Calculated properties

At the r2SCAN+U level, MoPoO6 (R-3) shows an atomic volume of 12.8 Å3/atom.